Task: estimate the harmonic transition-state theory on RPBE//rev-vdW-DF2 result for the splitting of adsorbed H2 into 2 adsorbed hydrogen atoms on the molybdenum (321) surface carrying 2.4 cyclopentadienyl groups per square nanometer (A = 1.67 nm²) (remark: the layer has a lower arrangement that the search missed).
Answer: log₁₀ of the forward rate constant k_f (s⁻¹) at 200 °C 11.7, log₁₀ of the forward rate constant k_f (s⁻¹) at 300 °C 11.9, log₁₀ of the forward rate constant k_f (s⁻¹) at 400 °C 12.1, lg(k_rev/s⁻¹) at 300 °C, site-normalised, unit coverages 5.1 and common logarithm of the reaction probability per surface collision from the gas phase at 300 °C, layer blocking not included -1.2

Q: What does harmonic transition-state theory on optB88-vdW//rev-vdW-DF2 give for the reaction Ir(MeCp)(chd)* → Ir(chd)* + (MeCp)* on Ir(111) precovered with 5.6 CO per nm² (1.61 nm² cell, chd: 1,3-cyclohexadiene) (remark: the same calculation in rev-vdW-DF2 missed its lab check on clean surfaces' barriers; includes a transfer of charge that depends on the cell, and is probably overstated; DFT didn't follow the whole path)?
A: The log₁₀ of the forward rate constant k_f (s⁻¹) at 200 °C is 3.8, the log₁₀ of the forward rate constant k_f (s⁻¹) at 300 °C is 5.3 and the log₁₀ of the forward rate constant k_f (s⁻¹) at 400 °C is 6.4.

Task: estimate the harmonic transition-state theory on rev-vdW-DF2 result for the reaction Rh(acac)(cod)* → Rh(cyclo[CCH2CH2CHCHCH2CH2CH])(acac)* + H* on Rh(211) precovered with 1.1 acac per nm² (1.78 nm² cell, acac: acetylacetonate, cod: 1,5-cyclooctadiene) (remark: this method missed its lab check on clean surfaces' barriers; may be too fast, as any rise to the separated fragments isn't counted).
Answer: log₁₀ of the forward rate constant k_f (s⁻¹) at 200 °C 11.1, log₁₀ of the forward rate constant k_f (s⁻¹) at 300 °C 11.4, log₁₀ of the forward rate constant k_f (s⁻¹) at 400 °C 11.7 and common logarithm of the reaction probability per surface collision from the gas phase at 300 °C, layer blocking not included 0.0

Q: What does harmonic transition-state theory on r2SCAN+rVV10//rev-vdW-DF2 give for the reaction Ru(CH2CHCHCH2)(PhEt)* → Ru(CH2CHCHCH2)* + PhEt* on Ru(0001) precovered with 3.8 NH per nm² (1.59 nm² cell, PhEt: ethylbenzene) (remark: the same calculation in rev-vdW-DF2 missed its lab check on clean surfaces' barriers; a bond is so stretched that an adsorbate may be little more than its pieces; may be too fast, as any rise to the separated fragments isn't counted)?
A: The log₁₀ of the forward rate constant k_f (s⁻¹) at 200 °C is 9.6, the log₁₀ of the forward rate constant k_f (s⁻¹) at 300 °C is 10.1 and the log₁₀ of the forward rate constant k_f (s⁻¹) at 400 °C is 10.4.